Computed values

Formula & Space group & Case & Functional & Result \\
\hline
tetragonal HfTiCu & I4mm & - & r2SCAN meta-GGA & ab-plane ρ × λ 15.53 10⁻¹⁶ Ω m²; ρλ along the c-axis 31.89 10⁻¹⁶ Ω m² \\
rhombohedral YNi$_2$Ga & R$\bar{3}$m & - & r2SCAN meta-GGA & ab-plane ρ × λ 7.551 10⁻¹⁶ Ω m²; ρλ along the c-axis 14.19 10⁻¹⁶ Ω m² \\
face-centered cubic aluminum & - & ε_[111] = -2.4%, uniaxial & LAK & ab-plane ρ × λ 5.303 10⁻¹⁶ Ω m²; ρλ along the c-axis 5.864 10⁻¹⁶ Ω m² \\
SrMgGaGe2 & I-4m2 & - & DFT (PBEsol) & ab-plane ρ × λ 33.02 10⁻¹⁶ Ω m²; ρλ along the c-axis 9.486 10⁻¹⁶ Ω m²; Poisson's ratio (Voigt–Reuss–Hill average) 0.317; speed of sound (longitudinal, polycrystalline) 4.050 km/s; polycrystalline transverse sound velocity 2.096 km/s; elastic-constant Debye temperature T$_D$ 249.5 K \\
TaNi2Al3 & P4/mmm & - & DFT (PBEsol) & ab-plane ρ × λ 13.05 10⁻¹⁶ Ω m²; ρλ along the c-axis 12.11 10⁻¹⁶ Ω m²; Poisson's ratio (Voigt–Reuss–Hill average) 0.282; speed of sound (longitudinal, polycrystalline) 6.027 km/s; polycrystalline transverse sound velocity 3.323 km/s; elastic-constant Debye temperature T$_D$ 466.4 K \\
trigonal Pd$_2$AuIn$_2$ & P3m1 & - & DFT (PBEsol) & ab-plane ρ × λ 9.341 10⁻¹⁶ Ω m²; ρλ along the c-axis 17.05 10⁻¹⁶ Ω m²; Poisson's ratio (Voigt–Reuss–Hill average) 0.397; speed of sound (longitudinal, polycrystalline) 3.771 km/s; polycrystalline transverse sound velocity 1.556 km/s; elastic-constant Debye temperature T$_D$ 196.9 K \\
tetragonal Hf$_4$ZnCu & P4/mmm & - & DFT (PBEsol) & ab-plane ρ × λ 11.78 10⁻¹⁶ Ω m²; ρλ along the c-axis 21.44 10⁻¹⁶ Ω m²; Poisson's ratio (Voigt–Reuss–Hill average) 0.310; speed of sound (longitudinal, polycrystalline) 3.941 km/s; polycrystalline transverse sound velocity 2.067 km/s; elastic-constant Debye temperature T$_D$ 260.0 K \\
rhombohedral La$_2$NiSi & R3m & lattice fixed to that of La$_2$NiGa & DFT (PBEsol) & ab-plane ρ × λ 32.33 10⁻¹⁶ Ω m²; ρλ along the c-axis 39.33 10⁻¹⁶ Ω m² \\
tetragonal WPtRh & I4mm & - & DFT (PBEsol) & ab-plane ρ × λ 5.296 10⁻¹⁶ Ω m²; ρλ along the c-axis 20.09 10⁻¹⁶ Ω m²; Poisson's ratio (Voigt–Reuss–Hill average) 0.292; speed of sound (longitudinal, polycrystalline) 5.132 km/s; polycrystalline transverse sound velocity 2.779 km/s; elastic-constant Debye temperature T$_D$ 377.3 K \\
rhombohedral Y$_2$InP & R$\bar{3}$m & - & DFT (PBEsol) & ab-plane ρ × λ 17.31 10⁻¹⁶ Ω m²; ρλ along the c-axis 23.85 10⁻¹⁶ Ω m²; Poisson's ratio (Voigt–Reuss–Hill average) 0.290; speed of sound (longitudinal, polycrystalline) 4.481 km/s; polycrystalline transverse sound velocity 2.438 km/s; elastic-constant Debye temperature T$_D$ 276.0 K \\
body-centered tetragonal gallium & - & - & r2SCAN+SOC & ab-plane ρ × λ 5.715 10⁻¹⁶ Ω m²; ρλ along the c-axis 4.982 10⁻¹⁶ Ω m² \\
tetragonal YGaGe$_2$ & P4/mmm & - & DFT (PBEsol) & ab-plane ρ × λ 9.380 10⁻¹⁶ Ω m²; ρλ along the c-axis 10.24 10⁻¹⁶ Ω m²; Poisson's ratio (Voigt–Reuss–Hill average) 0.300; speed of sound (longitudinal, polycrystalline) 4.438 km/s; polycrystalline transverse sound velocity 2.371 km/s; elastic-constant Debye temperature T$_D$ 295.3 K \\